{"compound": "Mg2OSe", "space_group": "Pmmn", "method": "DFT-r2SCAN", "high-frequency relative permittivity": 4.68, "ε_ionic": 9.42, "real part of the refractive index": 2.16, "birefringence magnitude": 0.113, "reflectivity below the band gap": 0.135, "electronic polarizability [Å³ per formula unit]": 7.93}